First-principles data

crystal & space group & system & functional & remark & result \\
\hline
W₃CrO₁₂ & Cm & - & LDA & doubtful: the cell's symmetry or starting geometry may have kept it from a lower structure & computed bandgap 1.2 eV \\
Ru₆Cd₅P & Immm & pressurized to 5 GPa & r2SCAN & - & lattice constant a 4.363 angstrom; b 6.558 angstrom; unit-cell edge length c 13.02 angstrom; ρ 10.69 g cm⁻³; mean NN distance 2.530 angstrom; smallest first-neighbour distance of cadmium 2.643 angstrom \\